Simulation summary

- Sc₁₂Ni₆Sn in Im3̄, cubic: r²SCAN avg. Bader charge (Sc) 1.27 e, avg. Bader charge (Ni) -1.95 e, avg. Bader charge (Sn) -2.53 e
- SrCu₂Si in Pmmn, orthorhombic: r²SCAN Cu–Cu nearest-neighbor distance 2.43 angstrom, first-neighbor distance r(Cu–Si) 2.45 angstrom, first-neighbor distance r(Sr–Cu) 3.02 angstrom
- C₁₅H₁₂BrNO in P2₁, monoclinic: r²SCAN+rVV10 cell volume per atom 10.0 Å^3/atom
- ZnPo in F-43m: r²SCAN+rVV10 electron effective mass 0.02 mₑ
- C₄H₅N₃BrCl in P1̄, triclinic: r²SCAN+rVV10 shifted to the HSE06 gap optical absorption edge at 1 μm⁻¹ (direct transitions only) 3.39 eV, computed excess of the optical onset over the energy gap 0.02 eV, optical absorption edge at 10 μm⁻¹ (direct transitions only) 3.82 eV, direct optical absorption coefficient α at λ = 589 nm 0.00 per μm, η_max of an ideal 0.5 μm thick solar cell (direct transitions only) 1.7 %
- CuMn₃Br₈ in C2/m, monoclinic: r²SCAN+U+rVV10 mean Cu Bader volume 11.8 Å3, mean Mn Bader volume 12.0 Å3, mean Br Bader volume 33.2 Å3
- Cu₃GeS₄ in I4̄2m, tetragonal: r²SCAN unscreened intraband plasma energy 2.92 eV, energy of the lowest plasmon mode 1.30 eV, width of the transparency window above the plasmon 0.65 eV, αs (opaque sample) 69 %, luminous transmittance T_lum for a 10 nm thin film 67 %, hyperbolic window width 0.00 eV
- CsGa(SeO₄)₂ in C2/m, monoclinic: r²SCAN shifted to the HSE06 gap index of refraction for a-polarized light (589 nm) 1.69, refractive index n along [010] at λ = 589 nm 1.69, refractive index at 589 nm normal to the ab plane 1.71